DFT results

r²SCAN run on Au6LuY in Pmm2 finished: longest Y–X distance (X = first-shell neighbor) = 3.066 Å
r²SCAN run on ZrAl3-type InPd3, under biaxial strain of -1.5% in the (110) plane finished: length of lattice vector a = 4.097 Å, cell parameter along the c axis = 15.13 Å, calculated density = 11.36 g cm⁻³, mean nearest-neighbour (NN) spacing = 2.784 Å, shortest bond length from In to its first coordination sphere = 2.786 Å, longest In–X distance (X = first-shell neighbor) = 2.945 Å
GGA-PBEsol run on Pd5AuSn3 in P63/mcm, at 2.5 GPa finished: density of states within about 0.4 eV of the Fermi energy = 0.331 states/eV per atom
PBEsol+DMFT run on Pt6PdFe5 in Immm finished: largest long-lived d-shell local moment in the paramagnetic state = 2.717 μ_B, maximum equal-time d-shell moment = 2.904 μ_B
r²SCAN run on Sc4As2SbSe in P2/m, +3.6% biaxial strain in (001), no Poisson relaxation finished: density of states within about 0.2 eV of the Fermi energy = 0.321 states/eV per atom, strain energy per atom = 31.70 meV atom⁻¹, mean biaxial stress (tension positive) = 6.141 GPa
r²SCAN run on FePd2Pt5 in I4/mmm, at 1.5 GPa finished: theoretical bandgap = 0.00 eV
GGA-PBEsol run on Hg4Au3AgS4 in P-1, under biaxial strain of +1.5% in the (100) plane finished: volume = 24.0 A^3/atom
r2SCAN+rVV10 run on ordered CoGa0.8Al0.2 in P4/mmm, +0.75% uniaxial strain parallel to [110] finished: theoretical bandgap = 0.00 eV
HSE06+BSE run on Zn3Al3Si2TaO14 in P321 finished: electron–hole binding energy of the lowest direct excitonic state = 0.805 eV, lowest dipole-allowed exciton energy = 4.567 eV, refractive index at 589 nm including excitonic effects = 1.887
SevenNet-l3i5 (machine-learned potential) run on ordered Hf0.5Zr0.5 in P-6m2 finished: volume = 23.0 A^3/atom
GGA-PBEsol run on C12H8N4O2 in C2/m finished: theoretical bandgap = 1.21 eV
PET-OMat-S (machine-learned potential) run on Zn4CuPt5 in P4/mmm finished: min. optical phonon freq. at Γ (imag. as negative) = 41.38 cm⁻¹
v2-sregTM run on NiRu2Mn2Co3 in P-4m2 finished: theoretical bandgap = 0.00 eV
GGA-PBEsol run on Al3FeMn2 in P4/mmm, under biaxial strain of -1% in the (001) plane finished: density of states within about 0.4 eV of the Fermi energy = 0.867 states/eV per atom, largest local spin magnetic moment μ_spin = 2.049 μ_B, magnetocrystalline anisotropy energy (MAE, easy axis positive) = 0.075 meV atom⁻¹, magnetocrystalline anisotropy constant K (K > 0 for an easy axis) = 0.999 MJ/m³, orbital moment m_orb of the most strongly magnetic element = 0.040 μ_B, mean biaxial stress (tension positive) = -2.090 GPa
r²SCAN run on ordered Zr0.8Ti0.2In in P4/mmm finished: volume = 21.4 A^3/atom
GGA-PBEsol run on Zn2AuGe in P4/mmm (remark: without LO-TO splitting) finished: ω_max(Γ) = 187 cm⁻¹